First-principles data

Calculations on Hf on Si's site in beta-Si3N4 (P63/m) (charge -2, no free-carrier scattering, 1e20 defects/cm³, averaged over directions) with HSE06 (partly with r²SCAN force constants) + T-matrix and Boltzmann transport (remark: the same calculation in r2SCAN missed its lab check on dopants that give free carriers; the defect's scattering is probably a little low; this method makes the pure crystal's conductivity far too high) yield an added lattice thermal resistivity Δ(1/κL) at room temperature of 16 m K/kW.